DFT results

r2SCAN meta-GGA gives ScZrN2 (space group R-3m) (spin-orbit: if heavy) an electron-phonon-coupling-weighted log-average phonon energy of 39.3 meV, a defect-free London length λ_L calculated with r2SCAN, including the spin-orbit correction if any of 37 nm, a r2SCAN superconducting coherence length in the clean limit, including any spin-orbit correction of 186 nm, a r2SCAN pairing gap variation over the Fermi surface, with spin-orbit correction if any of 36 % and a product λ⟨ω²⟩ of EPC constant and mean square phonon frequency in r2SCAN, with any SOC correction of 1150 meV².
r2SCAN meta-GGA predicts that TiV2C (space group Cmcm) has a formation energy of -0.4 eV per atom.
r2SCAN meta-GGA predicts that tetragonal CuIn2PSe2 (space group I-4m2) has a mass density of 5.34 g/cm3, a formation energy ΔE_cp relative to the most competing phases of 8 meV/atom and a cohesive energy of 3.35 eV per atom.
r2SCAN+U gives hexagonal KGe2V3O9 (space group P63/mmc) an atomic volume of 14 Å³/atom.